Computed values

With r²SCAN, we obtain for the Σ9 (552)/(-1-12)[1-10] ATGB in bcc Ta (remark: this method missed its lab check; may depend on the cell's size) a grain boundary energy of 1.338 J/m² and an excess volume per area of 0.22 Å.